First-principles data

## hydrogenated amorphous carbon (a-C:H) with 36% H (modelled as C96H54), one NO molecule, at one cell's bottleneck, in a ring of 21 C atoms, centred 1.29 Å from the nearest atom of the undisturbed glass, closest contact O to H 2.07 Å
r2SCAN on r2SCAN+rVV10 geometries results
remark: not checked against measurements; the glass is a bond-switching model; the search can miss sites where the gas takes an electron or reacts
bottleneck energy of the easiest permeation path through the glass, relative to the permeant in vacuum: 1.18 eV
migration barrier from the lowest-energy site to the highest saddle point on the most favorable path through the glass: 1.34 eV

## low-density amorphous SiO2 network, one Ne atom, diffusion bottleneck of a single cell, in an Si9O9 ring, centered 2.68 Å from the closest atom of the guest-free glass, closest contact d(Ne–O) = 2.74 Å
PBE0-D3(BJ) on r2SCAN+rVV10 geometries results
remark: not checked against measurements; the glass is a bond-switching model
bottleneck energy of the easiest permeation path through the glass, relative to the permeant in vacuum: -0.01 eV
migration barrier from the lowest-energy site to the highest saddle point on the most favorable path through the glass: 0.08 eV

## borophosphosilicate glass with three B and two P to 14 Si (modelled as Si28B6P4O75), one N2 molecule, at one cell's bottleneck, in a ring of 5 Si, 2 B and 7 O atoms, centred 1.97 Å from the nearest atom of the undisturbed glass, closest contact N to B 2.59 Å
rev-vdW-DF2 on r2SCAN+rVV10 geometries results
remark: not checked against measurements; the glass is a bond-switching model
bottleneck energy of the easiest permeation path through the glass, relative to the permeant in vacuum: 1.04 eV
migration barrier from the lowest-energy site to the highest saddle point on the most favorable path through the glass: 1.20 eV

## amorphous SiOCN (hydrogen content 11 at.%, cell composition Si40O40N18C10H14), one H2O molecule
r2SCAN+rVV10 results
remark: not checked against measurements; the glass is a bond-switching model; for the intact gas, which may also react with the glass; in some cells the top is approximate, as no saddle converged
activation energy for permeation, from the gas phase to the top of the easiest path through the glass (median of 5 cells): 0.03 eV
ZPE-corrected permeation barrier (highest point on the lowest-barrier path through the glass, relative to the free gas, median of 5 cells): 0.11 eV
overall diffusion barrier along the optimal minimum-energy path (MEP) through the glass, referenced to the lowest-energy site (5-cell median): 0.83 eV
diffusion activation barrier E_D with zero-point vibrational energy (deepest well to the highest point on the easiest path through the amorphous matrix, median for 5 cells): 0.82 eV

## amorphous SiCN:H dielectric whose H atomic fraction is 39% (represented by Si36N22C28H54), one HF molecule, one amorphous cell, at the diffusion path's bottleneck, nearest atom 1.91 Å from its center in the gas-free matrix, minimum penetrant–matrix distance H–H 1.88 Å
PBE0-D3(BJ) on r2SCAN+rVV10 geometries results
remark: not checked against measurements; the glass is a bond-switching model; for the intact gas, which may also react with the glass
bottleneck energy of the easiest permeation path through the glass, relative to the permeant in vacuum: -0.10 eV
migration barrier from the lowest-energy site to the highest saddle point on the most favorable path through the glass: 0.63 eV

## amorphous phase of Si4O5N2, one HF molecule, diffusion bottleneck of a single cell, in an Si8N3O5 ring, centered 1.91 Å from the closest atom of the guest-free glass, closest contact d(H–O) = 1.80 Å
rev-vdW-DF2 on r2SCAN+rVV10 geometries results
remark: not checked against measurements; a learned potential made the glass; for the intact gas, which may also react with the glass
bottleneck energy of the easiest permeation path through the glass, relative to the permeant in vacuum: 0.75 eV
migration barrier from the lowest-energy site to the highest saddle point on the most favorable path through the glass: 1.18 eV

## fluorinated silica glass (SiOF) at 7 at.% F (simulated as Si36F8O68), one N2 molecule, diffusion bottleneck of a single cell, in an Si11O11 ring, centered 2.09 Å from the closest atom of the guest-free glass, closest contact d(N–O) = 2.66 Å
rev-vdW-DF2 on r2SCAN+rVV10 geometries results
remark: not checked against measurements; the glass is a bond-switching model
bottleneck energy of the easiest permeation path through the glass, relative to the permeant in vacuum: 0.62 eV
migration barrier from the lowest-energy site to the highest saddle point on the most favorable path through the glass: 0.85 eV

## OSG network (SiCOH) of composition Si30C10O55H30 with a third as many CH3 groups as silicon atoms, one HCl molecule, bottleneck geometry for a single cell: centre to nearest atom of the empty glass 1.13 Å, shortest guest–glass separation H···O 1.73 Å
r2SCAN+rVV10 results
remark: not checked against measurements; the glass is a bond-switching model; the top is approximate, as no saddle converged
bottleneck energy of the easiest permeation path through the glass, relative to the permeant in vacuum: 0.40 eV
migration barrier from the lowest-energy site to the highest saddle point on the most favorable path through the glass: 0.83 eV
permeation-barrier zero-point correction ΔE_ZPE: 0.06 eV